First-principles data

DFT (r2SCAN) run on As1 Br3 Cd3 (#6) finished: calculated electronic band gap = 1.18 eV